## SnCdCu2SeTe3 [Cm, monoclinic], +3% uniaxial strain along [010], other dimensions held
MACE-MPA-0 (machine-learned potential) results
energy difference ΔE with respect to the unstrained lattice: 5.817 meV/atom
σ_uniaxial (tensile > 0): 2.038 GPa

## CrW2Se4Te2 [P3m1, trigonal], -3.6% uniaxial strain along [0001]
LDA+U results
remark: not the ground state; doubtful
energy difference ΔE with respect to the unstrained lattice: 4.628 meV/atom
σ_uniaxial (tensile > 0): -2.135 GPa

## Hf2CN4 [P-3m1, trigonal], -2% uniaxial strain along [0001]
vdW-DF-cx results
energy difference ΔE with respect to the unstrained lattice: 4.296 meV/atom
σ_uniaxial (tensile > 0): -5.542 GPa

## Ni2ReTi3 [P4/mmm, tetragonal], +3% uniaxial strain along [100]
MACE-MPA-0 (machine-learned potential) results
energy difference ΔE with respect to the unstrained lattice: 6.141 meV/atom
σ_uniaxial (tensile > 0): 4.671 GPa

## wurtzite ZnO [P63mc], +2.4% biaxial strain in the (10-10) plane, other dimensions held
rigid-ion Morse (force field) results
energy difference ΔE with respect to the unstrained lattice: 12.47 meV/atom
average in-plane stress (σ_xx + σ_yy)/2 (tensile > 0): 6.779 GPa

## ferroelectric LiNbO3 [R3c], +1% biaxial strain in the (11-20) plane
WC results
energy difference ΔE with respect to the unstrained lattice: 1.760 meV/atom
average in-plane stress (σ_xx + σ_yy)/2 (tensile > 0): 2.370 GPa

## AlAgZr2 [P4/mmm, tetragonal], +1% uniaxial strain along [110]
EAM (force field) results
energy difference ΔE with respect to the unstrained lattice: 0.140 meV/atom
σ_uniaxial (tensile > 0): 0.227 GPa

## AcF2I [P-3m1, trigonal], -2.4% uniaxial strain along [1-100]
rVV10 results
energy difference ΔE with respect to the unstrained lattice: 3.846 meV/atom
σ_uniaxial (tensile > 0): -2.151 GPa

## L12 InPt3 [Pm-3m, cubic], +1.5% uniaxial strain along [111]
PET-OMAD-S (machine-learned potential) results
energy difference ΔE with respect to the unstrained lattice: 2.272 meV/atom
σ_uniaxial (tensile > 0): 3.077 GPa

## Zn4MgSe3Te2 [R3m, rhombohedral], -2% biaxial strain in the (0001) plane
r2SCAN results
energy difference ΔE with respect to the unstrained lattice: 7.150 meV/atom
average in-plane stress (σ_xx + σ_yy)/2 (tensile > 0): -2.282 GPa

## HfSiO4 [I41/amd], +2% biaxial strain in the (001) plane
PBEsol results
energy difference ΔE with respect to the unstrained lattice: 10.14 meV/atom
average in-plane stress (σ_xx + σ_yy)/2 (tensile > 0): 7.222 GPa

## MoBa3O6 [C2/m, monoclinic], +2% biaxial strain in the (010) plane
r2SCAN results
energy difference ΔE with respect to the unstrained lattice: 6.400 meV/atom
average in-plane stress (σ_xx + σ_yy)/2 (tensile > 0): 2.927 GPa

## HgMgS2 [P3m1, trigonal], +2.25% uniaxial strain along [1-100]
r²SCAN+D3(BJ) results
energy difference ΔE with respect to the unstrained lattice: 1.796 meV/atom
σ_uniaxial (tensile > 0): 1.093 GPa

## SnIrTe4 [C2/m, monoclinic], +4.5% uniaxial strain along [001], other dimensions held
PET-OMAD-S (machine-learned potential) results
energy difference ΔE with respect to the unstrained lattice: 16.43 meV/atom
σ_uniaxial (tensile > 0): 4.242 GPa

## Ge2S3Se [Pm, monoclinic], +2% biaxial strain in the (100) plane
r²SCAN+rVV10 results
energy difference ΔE with respect to the unstrained lattice: 9.525 meV/atom
average in-plane stress (σ_xx + σ_yy)/2 (tensile > 0): 3.561 GPa

## SnHgLi2SeTe3 [Cm, monoclinic], +2.4% uniaxial strain along [010], other dimensions held
PBEsol results
energy difference ΔE with respect to the unstrained lattice: 2.945 meV/atom
σ_uniaxial (tensile > 0): 1.284 GPa

## MoV6 [R-3, rhombohedral], +1.5% biaxial strain in the (0001) plane
MACE-MPA-0 (machine-learned potential) results
energy difference ΔE with respect to the unstrained lattice: 2.630 meV/atom
average in-plane stress (σ_xx + σ_yy)/2 (tensile > 0): 1.968 GPa

## B19 PtMo, +2.4% shear strain between [010] and [001]
MEAM (force field) results
energy difference ΔE with respect to the unstrained lattice: 1.367 meV/atom
shearing stress: 1.253 GPa

## ThCs2Br5I [I4mm, tetragonal], -0.8% uniaxial strain along [100]
r2SCAN results
energy difference ΔE with respect to the unstrained lattice: 0.118 meV/atom
σ_uniaxial (tensile > 0): -0.115 GPa

## Te4As3PI4 [P3m1, trigonal], +1.6% uniaxial strain along [1-100]
r²SCAN+D3(BJ) results
energy difference ΔE with respect to the unstrained lattice: 1.423 meV/atom
σ_uniaxial (tensile > 0): 0.906 GPa

## Ga3AlLa4 [Cm, monoclinic], +2% biaxial strain in the (001) plane, other dimensions held
CHGNet 0.3.0 (machine-learned potential) results
remark: doubtful: it relaxed to a cell whose proportions differ from the given one's by over 8%
energy difference ΔE with respect to the unstrained lattice: 5.770 meV/atom
average in-plane stress (σ_xx + σ_yy)/2 (tensile > 0): 1.638 GPa

## rocksaline MoMgN2, +2% uniaxial strain along [0001]
PET-OMAD-S (machine-learned potential) results
energy difference ΔE with respect to the unstrained lattice: 5.565 meV/atom
σ_uniaxial (tensile > 0): 9.270 GPa

## TaLaBa2O6 [C2/m, monoclinic], -1% biaxial strain in the (001) plane
LDA results
energy difference ΔE with respect to the unstrained lattice: 1.892 meV/atom
average in-plane stress (σ_xx + σ_yy)/2 (tensile > 0): -1.805 GPa

## AlBN2 [Pmn21, orthorhombic], -1% biaxial strain in the (001) plane
PET-MAD-S 1.6+D3(BJ) (machine-learned potential) results
energy difference ΔE with respect to the unstrained lattice: 3.034 meV/atom
average in-plane stress (σ_xx + σ_yy)/2 (tensile > 0): -6.229 GPa